DFT results

LaFeIrAsP (C222, orthorhombic) | PET-OMat-S (machine-learned potential) | volume 18.1 Å3/atom
Nb-Mo-Ru compound Nb₃MoRu₂ (P4/mmm, tetragonal), uniaxially strained by +0.75% along [001] | MS0 | volume 16.0 Å3/atom
TiPd2Ag4 (C2/m), +1% uniaxial strain along [010] | DFT (r2SCAN) | volume 16.3 Å3/atom
Hf-Fe-Cd compound HfFeCd₄ (F4̄3m, cubic) | DFT (PBEsol) (remark: not the ground state) | volume 19.1 Å3/atom